First-principles data

* Ag diffusion along the symmetric tilt grain boundary of hcp Ru with boundary plane (11$\bar{2}$1) and tilt axis [1$\bar{1}$00]: DFT-PBEsol (remark: the same calculation in r2SCAN missed its lab check) segregation energy from its most stable site in bulk Ru (negative if bound) -0.47 eV